Simulation summary

* Sr2CoScAsO3 (P4/nmm): r²SCAN E_f -2.55 eV per atom
* Ag(HF₂)F₂ (No. 12): r²SCAN E_f -1.29 eV per atom
* CeNi₅Si₃ (No. 63): PBE E_f -0.67 eV per atom
* KFe₂(PO₄)₂ (No. 14): r2SCAN+U E_f -2.29 eV per atom
* Pb₂MgWO₆ (lead magnesium tungstate) (No. 225): r²SCAN E_f -2.10 eV per atom
* GdBi₂I₄Br (No. 11): r2SCAN+rVV10 E_f -1.02 eV per atom
* Mn₂Ni₂Ga (No. 166): r²SCAN E_f -0.29 eV per atom
* Gd₂Co₃Ru₃B₄ (No. 191): r²SCAN E_f -0.38 eV per atom
* Mn3Co6Sn2As (Immm): r²SCAN E_f -0.17 eV per atom
* YScGe (R3m): r²SCAN E_f -0.49 eV per atom
* NiCo₂O₃ (No. 164): r2SCAN+rVV10 E_f -1.15 eV per atom
* NbMnAs (No. 189): PBE E_f -0.43 eV per atom
* Yb2Ni2O7 (Fd-3m): r2SCAN+U E_f -2.05 eV per atom
* CsGaSiS4 (I222): PBE E_f -0.97 eV per atom
* Cr₂VSiO₆ (No. 2): r2SCAN+U E_f -2.48 eV per atom
* PdF₂ (palladium(II) fluoride) (No. 166): r²SCAN E_f -1.18 eV per atom; vs lab value: PdF2 (phase not stated): formation enthalpy = -112 kcal/mol (298 K)
* NiMnSb₂O₈ (No. 44): r2SCAN+U E_f -1.65 eV per atom
* Na₅Ti₂Cl₁₂ (No. 147): r2SCAN+rVV10 E_f -2.01 eV per atom
* Mn3ReO6 (P21/c): r2SCAN+rVV10 E_f -1.90 eV per atom
* RbCr(SO4)2 (C2/m): r²SCAN E_f -1.82 eV per atom
* TlCaF₅ (No. 123): r²SCAN E_f -2.88 eV per atom
* ZrMo₃ (No. 223): r²SCAN E_f 0.26 eV per atom
* MgHfO3 (R-3): r2SCAN0 E_f -3.46 eV per atom
* La₂HgSb₄ (No. 115): r²SCAN E_f -0.89 eV per atom
* YCoB (No. 129): PBE E_f -0.50 eV per atom
* TaMoOs₄Ga₂ (No. 123): PBE E_f -0.08 eV per atom
* HfONH (Pnma): r2SCANh E_f -2.08 eV per atom
* NaBeH3 (Pna21): r²SCAN E_f -0.26 eV per atom
* ScPtP (No. 186): PBE E_f -1.20 eV per atom
* TiVN₂ (No. 216), NSP calculation: r²SCAN E_f -1.57 eV per atom
* Na₂Mo₃O₁₀ (No. 42): r²SCAN E_f -2.09 eV per atom
* ordered NiTe₀.₅Se₁.₅ (No. 4), NSP calculation: r²SCAN E_f -0.21 eV per atom